Simulation summary

compound  symmetry  system  method  ionization energy [eV]
RbY<sub>2</sub>TlS<sub>4</sub>(11-20) slab  P-6m2, No. 187  10.0 Å thick film  GAM  4.22